{"compound": "RbFe₂P₂", "space_group": "I4/mmm", "system": "Cu interstitial defect (Cuᵢ)", "method": "r²SCAN", "remark": "may include the filling of a band", "binding energy of one added Cu atom [eV]": -1.26}
{"compound": "Al₃O₃N", "space_group": "R3̄m", "system": "Cu interstitial defect (Cuᵢ)", "method": "r²SCAN", "remark": "with the framework broken", "binding energy of one added Cu atom [eV]": -8.09}
{"compound": "Hf2Ti3N4", "space_group": "P-3m1", "system": "interstitial Cu", "method": "r²SCAN", "binding energy of one added Cu atom [eV]": -2.35, "volume that one added Cu atom takes up [Å³]": 13.0, "change of the cell's net moment with one Cu atom added [μB]": 0.00}
{"compound": "ordered MgSnAs₁.₅P₀.₅", "space_group": "C2", "system": "Cu interstitial defect (Cuᵢ)", "method": "r2SCAN+rVV10", "remark": "may include the filling of a band", "binding energy of one added Cu atom [eV]": -1.65}